Formula & Case & Theory & Ionization potential [eV] & experimental value \\
\hline
rock-salt aluminium nitride & (001) slab, 10.1 Å film & HSE06@PBE & 5.61 & AlN (P63mc): ionisation energy = 9.5 eV (air-exposed epitaxial film, unchanged after sputter and anneal, synchrotron ARUPS) \\